DFT results

Mg3HfTi2Ir3Ga3 (Imm2) / GGA-PBEsol / shear modulus (Hill average) 58.43 GPa / Young's modulus (Hill average) 156.1 GPa / highest zone-centre vibration of the computed cell 365.4 cm⁻¹ / energy of mixing from MgTiIrGa and MgHfIrGa in the F-43m structure 1.315 meV/atom / Poisson's ratio (Hill average) 0.336 / longitudinal speed of sound in a polycrystal 4.781 km/s
B3As2Sb (P3m1) / r²SCAN / shear modulus (Hill average) 114.7 GPa / Young's modulus (Hill average) 263.6 GPa / elastic constant C11 285.5 GPa / elastic constant C12 48.87 GPa / elastic constant C13 36.75 GPa
SrLaZnIn (F-43m) / MACE-MPA-0 (machine-learned potential) / shear modulus (Hill average) 21.17 GPa / Young's modulus (Hill average) 53.29 GPa / elastic constant C11 56.16 GPa / elastic constant C12 27.08 GPa / elastic constant C44 27.24 GPa / Poisson's ratio (Hill average) 0.259
TiAg5 (P4/mmm) / MACE-MPA-0 (machine-learned potential) / shear modulus (Hill average) 25.69 GPa / Young's modulus (Hill average) 70.13 GPa / elastic constant C11 128.4 GPa / elastic constant C12 49.45 GPa / elastic constant C13 78.46 GPa / elastic constant C33 111.3 GPa
IrGe2 (I4/mcm) / PET-OMat-S (machine-learned potential) / shear modulus (Hill average) 51.70 GPa / Young's modulus (Hill average) 139.0 GPa / energy relative to the Fm-3m structure 70.67 meV/atom / Poisson's ratio (Hill average) 0.344 / longitudinal speed of sound in a polycrystal 4.366 km/s / transverse speed of sound in a polycrystal 2.128 km/s
Sr4As (Pm-3m) / GGA-PBEsol / shear modulus (Hill average) 11.98 GPa / Young's modulus (Hill average) 30.36 GPa / elastic constant C11 48.01 GPa / elastic constant C12 8.63 GPa / elastic constant C44 8.49 GPa / Drude plasma energy (mean over directions) 1.943 eV
Rb2Ag2ThO4 (C2/m) / MACE-MPA-0 (machine-learned potential) / shear modulus (Hill average) 20.99 GPa / Young's modulus (Hill average) 54.87 GPa / highest zone-centre vibration of the computed cell 577.7 cm⁻¹ / Poisson's ratio (Hill average) 0.307 / longitudinal speed of sound in a polycrystal 3.492 km/s / transverse speed of sound in a polycrystal 1.843 km/s
K2CdFCl3 (Immm) / SevenNet-l3i5 (machine-learned potential) / shear modulus (Hill average) 10.51 GPa / Young's modulus (Hill average) 27.60 GPa / highest zone-centre vibration of the computed cell 359.9 cm⁻¹ / Poisson's ratio (Hill average) 0.313 / longitudinal speed of sound in a polycrystal 3.758 km/s / transverse speed of sound in a polycrystal 1.961 km/s
BaSi2 (P4332) / GGA-PBEsol / shear modulus (Hill average) 35.22 GPa / Young's modulus (Hill average) 87.91 GPa / elastic constant C11 89.67 GPa / elastic constant C12 42.46 GPa / elastic constant C44 46.05 GPa / Poisson's ratio (Hill average) 0.248
MgY3N (Pm-3m) / PET-MAD-S 1.6 (machine-learned potential) / shear modulus (Hill average) 52.47 GPa / Young's modulus (Hill average) 127.3 GPa / elastic constant C11 134.5 GPa / elastic constant C12 43.51 GPa / elastic constant C44 57.70 GPa / Poisson's ratio (Hill average) 0.213
NbRhIr2 (P4/mmm) / PET-OMAD-S (machine-learned potential) / shear modulus (Hill average) 174.3 GPa / Young's modulus (Hill average) 432.1 GPa / elastic constant C11 454.9 GPa / elastic constant C12 187.4 GPa / elastic constant C13 189.1 GPa / elastic constant C33 446.3 GPa
In3BP3Sb (Amm2) / PET-MAD-S 1.6 (machine-learned potential) / shear modulus (Hill average) 35.49 GPa / Young's modulus (Hill average) 90.83 GPa / Poisson's ratio (Hill average) 0.280 / Vickers hardness (empirical estimate) 5.359 GPa / longitudinal speed of sound in a polycrystal 4.809 km/s / transverse speed of sound in a polycrystal 2.660 km/s